Crystal & Symmetry & Case & Theory & Remark & Result \\
\hline
O3SrU & Pnma & - & HSE06 & - & computed least direct gap 2.45 eV \\
TaNiB & Cmcm & (170) surface, no spin & r2SCAN+rVV10 & - & surface energy 3.6 J/m2 \\
rhombohedral AlBiO3 & R3c & - & r2SCAN+rVV10 & with spin-orbit coupling & energy above competing phases 37 meV/atom \\
Fe2HfAl & Fm-3m & (221) surface & r²SCAN & - & work function 3.7 eV \\
BSc3Sn & Pm-3m & - & r2SCAN+rVV10 & - & surface energy of the lowest termination of the easiest face 1.18 J/m²; work function of the lowest termination of the easiest face 3.84 eV \\
Ti2Zr & P6/mmm & - & LDA & - & bulk modulus 118 GPa \\
lutetium stannate (Lu2Sn2O7) & Fd-3m & - & r2SCAN for the defects, against the other code's G0W0 band edges & - & p-type doping limit above G0W0's valence-band top 1.67 eV; n-type doping limit below G0W0's conduction-band bottom 0.51 eV \\
Hf5Pt & P4/mmm & (001)-oriented surface & BEEF-vdW, on RPBE's structures & - & adsorption energy of O by BEEF-vdW -3.26 eV \\
Zr8O3N & C2/m & - & r²SCAN & - & computed band gap 0.0 eV \\
scandium dioxide (ScO2) & C2/m & - & r2SCANh & - & energy of formation -3.2 eV/atom \\
PbTe4Y5 & I4/m & - & r2SCAN+rVV10 & - & energy of formation -1.4 eV/atom \\
IrLaO4 & P2_1/c & - & r²SCAN & - & volume 13 Å³/atom \\